NaNbTe2 (P21/m)
functional: r2SCAN+rVV10
D_calc: 6.13 g cm⁻³
energy relative to competing phases: 27 meV per atom
atomization energy per atom: 3.97 eV per atom
DOS at EF: 0.27 per eV per atom

InGaN2 (P-4m2)
functional: DFT-r2SCAN
D_calc: 6.60 g cm⁻³
energy relative to competing phases: 57 meV per atom
atomization energy per atom: 4.02 eV per atom

Ga2Ge2AsTe (R-3m, rhombohedral)
functional: r2SCAN+rVV10
D_calc: 5.36 g cm⁻³
energy relative to competing phases: 19 meV per atom
atomization energy per atom: 3.56 eV per atom

CuBa (P63/mmc, hexagonal)
functional: DFT-PBEsol
D_calc: 4.98 g cm⁻³
energy relative to competing phases: -32 meV per atom
DOS at EF: 0.53 per eV per atom